Calculated properties

[DFT-r2SCAN] amorphous In-Ga-Zn oxide (In:Ga:Zn = 10:1:1), O atom (bonded to 3 In; 3.84 Å from the defect) at an O vacancy (charge 0; the missing O was bonded to 3 In; nearest metals In at 1.8 Å, In at 1.8 Å, In at 3.0 Å, In at 3.2 Å and In at 3.5 Å) (remark: not checked against measurements; a learned potential made the glass; with the core hole its sign may differ): initial-state contribution to the O 1s binding energy shift from the average over O atoms in the defect-free film = -0.37 eV, defect-induced initial-state shift in the O 1s binding energy of the same atom = -0.14 eV
[rev-vdW-DF2//r²SCAN+rVV10] hydroxylated monoclinic-phase HfO2 (-111), OH site density 2.3 per nm² terminal plus 2.3 per nm² bridging, reaction O-HfBr3* + H2O → O-HfBr2(OH)* + HBr (co-reactant's ligand exchange; following O-H* + HfBr4 → O-HfBr3* + HBr; the grafted Hf is bonded to two O and one OH of the surface), 1.31 nm² supercell (remark: not checked against measurements; other bonds change too): reaction energy ΔE, separated reactants → separated products = 0.17 eV, product-complex energy relative to the separated reactants (products adsorbed, not yet desorbed) = -0.33 eV, desorption energy E_des (gaseous product) = 0.50 eV
[DFT-HSE06] N dopant at the O site of amorphous Ga-Zn-O with cation ratio Ga:Zn = 5:1, at an O site with original Ga–O bond lengths of 1.82, 1.84 and 1.95 Å (remark: a learned potential made the glass; not checked against measurements, and a related check on crystals missed; a single hole may be bound too weakly; one site in one model; may include the glass's own relaxation; includes a lasting rearrangement of the glass): transition level ε(1+/0) measured down from the CBM = 0.37 eV, transition level ε(1+/0) measured from the VBM = 2.98 eV
[transition-state theory on HSE06-D3(BJ)//r²SCAN+rVV10] amorphous Si2N2O with 1.7 NH2, 3.4 OH and 3.4 NH per nm², SiH4 adsorbed, 1.18 nm² cell, gas at 10 Pa (remark: not checked against measurements; one patch of a glass that a learned potential made; the slab has a lower form): common logarithm of the fraction of sites occupied by the intact molecule at equilibrium at 250 °C, disregarding reactions = -7.5
[r²SCAN with HSE06 band edges + a hydrogenic model with r²SCAN's band mass] cubic SrTiO3 [Pm-3m], B on O's site, in the growth that favours it most, with chemical potentials relative to the elements of -0.77 eV for B and -4.62 eV for O (remark: not checked against measurements): E_form at the VBM (q = +4) = -9.81 eV, E_form at the VBM (q = +3) = -6.49 eV, E_form at the VBM (q = +2) = -3.17 eV, E_form at the VBM (q = +1) = 0.16 eV, E_form at the VBM (q = 0) = 3.49 eV
[DFT-r2SCAN] InGaZnO4 in a low-density amorphous state at 4.75 g/cm³, O atom (bonded to 1 In, 1 Ga and 1 Zn; 3.74 Å from the defect) at interstitial H (charge +1; as a hydroxyl; nearest metals Ga at 2.4 Å, In at 2.7 Å, Zn at 2.9 Å, In at 2.9 Å and Zn at 3.2 Å) (remark: not checked against measurements; a learned potential made the glass; without the cell's charged background, about 0.2 eV higher per unit of positive charge; with the core hole its sign may differ): initial-state contribution to the O 1s binding energy shift from the average over O atoms in the defect-free film = 0.55 eV, defect-induced initial-state shift in the O 1s binding energy of the same atom = 0.18 eV
[ωB97M-V/SMD//B3LYP-D4 with no outer waters] [VO2(C2H3O2)(OH)]− in water, tetrahedral, singlet, ligand bound by 1 carboxyl O; ligand, in any protonation state: acetate: Wiberg index of the vanadium–carboxyl oxygen bond = 0.55, Wiberg bond order, V–oxo (minimum) = 1.73, greatest Wiberg BO of any V–oxo bond = 1.75, WBI(V–OH) = 0.82
[DFT-r2SCAN] non-polar orthorhombic (Pbcn) HfO2 with Si on 12.5% of the cation sites, with the dopants filling adjacent cation planes in turn, normal to the polar phase's a axis, stress-free, Hf28Si4O64 cell (remark: not checked against measurements): minimum pseudocubic lattice parameter = 4.828 Å, intermediate pseudo-cubic cell parameter = 5.175 Å, longest pseudocubic lattice parameter = 5.627 Å
[PBEsol on r²SCAN geometries] tetragonal dimolybdenum nitride [I41/amd, tetragonal], vacancy-assisted copper migration, Mo-site substitutional–vacancy pair, vacancy also on the Mo site (remark: not checked against measurements; the host's order may not be its lowest; the perfect host can distort, which makes this less sure; may not be converged with the cell's size): solute–vacancy binding enthalpy at 0 K (positive when the pair is bound) = -0.04 eV
[RPBE on rescaled rev-vdW-DF2 geometries] Ag in place of one Mo atom 3.1 Å below the Si-terminated tetragonal MoSi2(112) surface (remark: the same calculation in rev-vdW-DF2 missed its lab check on pure metals): substitution energy E_sub (Ag on the Mo site, elemental solid reference states) = 3.18 eV, segregation energy relative to the equivalent site 5.0 Å below the surface (negative if this site is favored) = -0.55 eV
[r²SCAN+rVV10] Si(001)-(2×1), otherwise clean, 1 subsurface C atom under the site, reaction SiH3* → SiH2* + H* (decomposition of an adsorbed fragment; the group's H moves to a surface Si atom that is three or more bonds from its site, and its Si atom bonds to a surface Si atom that is two bonds from its site) at the two atoms of one dimer (Si-SiH3 and Si-H), 2.36 nm² supercell (remark: a state with two lone dangling bonds may have a lower, spin-polarized form): ΔZPE of reaction = 0.03 eV
[r²SCAN+rVV10] Pt(MeCp)Me3 adsorbed on AlN(0001), with NH2 on three in four of the top Al atoms and NH3 on the rest, molecular adsorbate, areal density 1.00 nm⁻² (remark: the slab has an unscreened polarization field): net QTAIM charge of the adsorbate = -0.01 e, change in vacuum level on adsorption = -0.07 eV
[CCSD(T)//PBE0-D3(BJ)] gas-phase reaction Al(CH3CH(CH2)CH3)2Br → Al(CH3CH(CH2)CH3)(CH3)Br + CH3CHCH2 (remark: not checked against measurements): ΔH_r(T = 298 K) = 78.4 kJ/mol
[r²SCAN with spin–orbit coupling] cubic niobium [Im-3m, cubic], after r2SCAN structural relaxation: areal ballistic conductance for transport normal to the (001) plane = 1.93 ×10¹⁵ S/m², areal ballistic conductance for transport normal to the (110) plane = 1.87 ×10¹⁵ S/m², areal ballistic conductance for transport normal to the (111) plane = 1.87 ×10¹⁵ S/m²
[scalar-relativistic PBE0] isolated He⁰–Sn⁰ atom pair, lowest-energy state found, with respect to the isolated atoms (remark: not checked against measurements): interatomic potential at 2.4 Å = 0.074 eV, interatomic potential at 2.6 Å = 0.024 eV
[DFT-r2SCAN] cubic magnesium oxide [Fm-3m, cubic], Fe_{Mg} center, lowest-energy structure taken separately for each charge (remark: the supercell may bias an open shell's anisotropy; not checked against measurements): diagonal component of the isotropic elastic dipole tensor, P_11 = P_22 = P_33 (charge state +1, E_F at VBM, positive for lattice expansion) = 0.7 eV
[r²SCAN+rVV10] BPSG (Si28B6P4O75 model, Si:B:P = 14:3:2), one H2O molecule, transition state at the bottleneck of one simulation cell, in a ring of 8 Si, 2 B, 1 P and 11 O atoms, centered 2.04 Å from the nearest atom of the unperturbed glass, shortest contact H–O 1.58 Å (remark: the glass is a bond-switching model; a lower path may be missing): sum of the net Bader charges of the molecule's atoms = -0.01 e, maximum bond length in the molecule = 0.987 Å, largest single-atom displacement of the glass network = 0.47 Å, strain energy of the glass network = 0.88 eV
[ωB97M-V//ωB97X-D3(BJ)] e + SF3Cl → F + SF2Cl+ + 2e (dissociative ionization, gas phase) (remark: not checked against measurements): 0 K thermochemical threshold energy = 11.85 eV
[transition-state theory on RPBE with r²SCAN+rVV10's prefactor] a single Mo adatom at a close-packed step, with W in every second site of its edge, of Mo(110) (remark: the same calculation in r2SCAN+rVV10 missed its lab check on barriers; the added element's arrangement is assumed): hopping rate per path for step descent at 25 °C = 2.2e-14 s⁻¹, hopping rate per path for step descent at 100 °C = 3.7e-09 s⁻¹, hopping rate per path for step descent at 250 °C = 0.0034 s⁻¹, hopping rate per path for step descent at 400 °C = 6.7 s⁻¹
[DFT-HSE06] Te-site Co in free-standing 2H-MoTe2 single layer (remark: the spin is unsure; may be a broken-symmetry spin state; such sites, shapes and spins missed their lab check): spin magnetic moment per supercell, charge state 0 = 1 μB
[CCSD(T)//ωB97X-D3(BJ)] addition channel of the gas-phase VOCl3 + HCl reaction leading to V(OH)Cl4 (remark: not checked against measurements; its basis overbinds saddles with such heavy atoms, so the barrier is probably too low): activation enthalpy at 298 K relative to the separated reactants on the singlet surface = 126.3 kJ/mol
[ωB97M-V//ωB97X-D3(BJ)] gas-phase dissociative ionization e⁻ + MoPhF5 → MoF5 + Ph⁺ + 2 e⁻ (remark: not checked against measurements): 0 K thermochemical threshold energy = 9.40 eV
[rev-vdW-DF2] reaction MoF6* + SiCl3* → MoF5* + SiCl3F* on the Si-terminated Mo3Si(110) surface (remark: this method missed its lab check; the saddle is only one stage's, and another may be higher; DFT didn't follow the whole path): energy barrier measured from the isolated adsorbed reactants = 0.96 eV
[DD-RSH-CAM] orthorhombic tantalum(V) nitride [Cmcm, orthorhombic], H_{i} center (remark: a lower state may be missing; this method missed its lab check): most positive stable charge = 1 e, lowest stable net charge = 0.00 e
[r²SCAN with semicore states] a-In–Ga–Zn–O with cation ratio In:Ga:Zn = 1:1:2, O atom (bonded to 1 In and 2 Ga at 1.80 to 2.16 Å), melt-quench model no. 3, without defects (remark: such values missed their lab check; a learned potential made the glass): nuclear quadrupole coupling constant C_Q of ¹⁷O = 4.61 MHz
[RPBE//rev-vdW-DF2] the reaction SiBr3N(CH3)2* → N(CH3)2* + SiBr3* on Si-terminated tetragonal WSi2(112) (remark: the saddle is mainly another motion than the bond's breaking; further bonds break past the saddle; the reactant is unbound in this method, so this means little): energy barrier for the surface reaction from the adsorbed initial state = 0.82 eV
[ωB97M-V//ωB97X-D3(BJ)] gaseous In(CH2tBu)Cl, name: chloro(neopentyl)indium (remark: not checked against measurements): adiabatic electron affinity = 2.12 eV
[DFT-HSE06] oxygen vacancy (V_O) in the vicinity of the Al2O3/Al0.25Ga0.75N(0001) interface, 4.8 Å into amorphous Al2O3 from interface 1 (Ga face, (0001), of Al0.25Ga0.75N), site bonded to 3 Al (remark: one site in one model; shallow levels aren't counted; a nearby site is lower; a lower state of another sort isn't counted; a lower structure may be missing): most stable defect charge state with the Fermi energy at the valence-band maximum of Al0.25Ga0.75N = 2 e, q (E_F at Al0.25Ga0.75N CBM) = 0.00 e
[scalar-relativistic LDA] isolated Xe⁰–Os⁰ atom pair, lowest-energy state found, with respect to the isolated atoms (remark: not checked against measurements; lacks spin-orbit coupling, which matters here): interatomic potential at 2 Å = 3.291 eV, interatomic potential at 2.2 Å = 0.748 eV, interatomic potential at 2.4 Å = 0.041 eV, interatomic potential at 2.6 Å = -0.064 eV, interatomic potential at 2.8 Å = -0.199 eV, interatomic potential at 3 Å = -0.218 eV
[ωB97M-V//ωB97X-D3(BJ)] gas-phase dissociation SiH2(PMe3)⁺ → SiH2⁺ + PMe3 (remark: not checked against measurements): energy change on dissociation at 0 K = 3.93 eV
[RPBE] cubic Laves phase MgCu2 (remark: not checked against measurements): S_F, summed over both spins = 35.8 Å⁻², ⟨v_F⟩ = 9.48 ×10⁵ m/s, DOS at E_F = 0.380 states/(eV atom)
[ωB97X-D3(BJ)] gaseous IrI(CO)2⁻, doublet, anion of: dicarbonyliodoiridium: lowest CO ligand spin population (Hirshfeld) = 0.15, Hirshfeld spin pop. per CO ligand (max) = 0.18